DFT results

Formula	Case	Theory	Remark	Result
amorphous indium gallium zinc oxide with an atomic ratio of In:Ga:Zn = 2:1:2	O atom (bonded to 2 In and 2 Zn; 3.29 Å from the defect) at an O vacancy holding two H (charge +2; as one H on metal and a hydroxyl; the missing O was bonded to 2 In and 1 Zn; nearest metals In at 1.8 Å, Zn at 2.5 Å, Zn at 2.7 Å, In at 2.8 Å and Zn at 3.2 Å)	HSE06 on r²SCAN geometries	such values missed their lab check; a learned potential made the glass; the structure isn't a minimum in HSE06; includes a lasting rearrangement of the glass; the sign means little, as η is near 1	quadrupole coupling C_Q of ¹⁷O -3.01 MHz
amorphous indium gallium oxide with an atomic In:Ga ratio of 1:5	O atom (bonded to 1 In and 2 Ga; 3.32 Å from the defect) at interstitial H (charge +1; as a hydroxyl; nearest metals Ga at 2.5 Å, Ga at 2.6 Å, In at 2.7 Å, Ga at 3.2 Å and Ga at 3.4 Å)	DFT-r2SCAN	such values missed their lab check; a learned potential made the glass; includes a lasting rearrangement of the glass	quadrupole coupling C_Q of ¹⁷O 4.71 MHz; field-gradient asymmetry η 0.57
amorphous indium gallium oxide with an atomic In:Ga ratio of 2:1	O atom (bonded to 3 In and 1 Ga; 3.89 Å from the defect) at interstitial H (charge +1; as a hydroxyl; nearest metals Ga at 2.2 Å, Ga at 2.5 Å, In at 2.7 Å, In at 2.8 Å and Ga at 2.8 Å)	LAK on r²SCAN geometries	such values missed their lab check; a learned potential made the glass	quadrupole coupling C_Q of ¹⁷O -3.51 MHz
amorphous indium gallium oxide with an atomic In:Ga ratio of 1:1	O atom (bonded to 3 Ga; 2.68 Å from the defect) at an O vacancy holding one H (charge +1; as H on metal; the missing O was bonded to 1 In and 2 Ga; nearest metals Ga at 1.9 Å, Ga at 1.9 Å, In at 2.4 Å, In at 3.4 Å and Ga at 3.5 Å)	DFT-r2SCAN	such values missed their lab check; a learned potential made the glass	quadrupole coupling C_Q of ¹⁷O 5.89 MHz; field-gradient asymmetry η 0.04
amorphous indium gallium zinc oxide with an atomic ratio of In:Ga:Zn = 1:3:2	O atom (bonded to 2 Ga and 2 Zn; 2.84 Å from the defect) at an O vacancy holding two H (charge 0; as two H on metals; the missing O was bonded to 2 Ga and 2 Zn; nearest metals Zn at 1.9 Å, Ga at 2.0 Å, Ga at 2.1 Å, Zn at 2.4 Å and Zn at 3.4 Å)	LAK on r²SCAN geometries	such values missed their lab check; a learned potential made the glass; the sign means little, as η is near 1	quadrupole coupling C_Q of ¹⁷O 2.20 MHz
amorphous indium zinc oxide with an atomic In:Zn ratio of 1:5	O atom (bonded to 4 Zn; 2.76 Å from the defect) at interstitial H (charge -1; as H on metal; nearest metals Zn at 1.7 Å, Zn at 1.7 Å, Zn at 2.9 Å, Zn at 3.1 Å and Zn at 3.2 Å)	HSE06 on r²SCAN geometries	such values missed their lab check; a learned potential made the glass; usually not the lowest form at this charge	quadrupole coupling C_Q of ¹⁷O 2.17 MHz
amorphous indium gallium zinc oxide with an atomic ratio of In:Ga:Zn = 2:3:1	O atom (of a hydroxyl; neighbours Ga at 1.88 Å (which has 4 O), Ga at 1.95 Å (5 O); H at 1.011 Å; 1.01 Å from the defect) at interstitial H (charge +1; as a hydroxyl; nearest metals Ga at 2.3 Å, Ga at 2.5 Å, Ga at 2.5 Å, Ga at 2.9 Å and Zn at 3.0 Å)	DFT-r2SCAN	such values missed their lab check; a learned potential made the glass; includes a lasting rearrangement of the glass	quadrupole coupling C_Q of ¹⁷O 5.88 MHz; field-gradient asymmetry η 0.18
amorphous gallium zinc oxide with an atomic Ga:Zn ratio of 2:1	O atom (bonded to 2 Ga and 1 Zn; 3.51 Å from the defect) at interstitial H (charge +1; as a hydroxyl; nearest metals Ga at 2.4 Å, Zn at 2.5 Å, Zn at 2.6 Å, Ga at 2.8 Å and Ga at 3.1 Å)	LAK on r²SCAN geometries	such values missed their lab check; a learned potential made the glass	quadrupole coupling C_Q of ¹⁷O 4.64 MHz
amorphous indium gallium zinc oxide with an atomic ratio of In:Ga:Zn = 2:1:3	O atom (bonded to 2 In, 1 Ga and 1 Zn at 1.90 to 2.20 Å), pristine, quenched model 5	HSE06 on r²SCAN geometries	such values missed their lab check; a learned potential made the glass	quadrupole coupling C_Q of ¹⁷O 2.89 MHz
amorphous gallium zinc oxide with an atomic Ga:Zn ratio of 5:1	O atom (bonded to 2 Ga and 1 Zn; 3.08 Å from the defect) at interstitial H (charge -1; as a hydroxyl; nearest metals Ga at 2.3 Å, Ga at 2.4 Å, Ga at 2.6 Å, Ga at 2.7 Å and Zn at 3.1 Å)	DFT-r2SCAN	such values missed their lab check; a learned potential made the glass; metals trap two of the electrons	quadrupole coupling C_Q of ¹⁷O 5.22 MHz; field-gradient asymmetry η 0.88
amorphous In-Ga-Zn oxide (In:Ga:Zn = 4:1:1)	O atom (bonded to 1 In, 1 Ga and 2 Zn; 2.55 Å from the defect) at an O vacancy holding one H (charge -1; as H on metal; the missing O was bonded to 3 In and 1 Zn; nearest metals In at 1.9 Å, Zn at 2.2 Å, In at 2.3 Å, In at 2.5 Å and Ga at 3.2 Å)	HSE06 on r²SCAN geometries	such values missed their lab check; a learned potential made the glass; it may ionize in a larger cell; metals trap two of the electrons, and in HSE06 such forms are almost never as stable as charge +1; the sign means little, as η is near 1	quadrupole coupling C_Q of ¹⁷O -2.59 MHz
amorphous indium gallium oxide with an atomic In:Ga ratio of 1:2	O atom (bonded to 1 In and 2 Ga; 3.55 Å from the defect) at interstitial H (charge +1; as a hydroxyl; nearest metals Ga at 2.4 Å, In at 2.8 Å, Ga at 2.8 Å, In at 3.0 Å and Ga at 3.1 Å)	LAK on r²SCAN geometries	such values missed their lab check; a learned potential made the glass	quadrupole coupling C_Q of ¹⁷O 4.94 MHz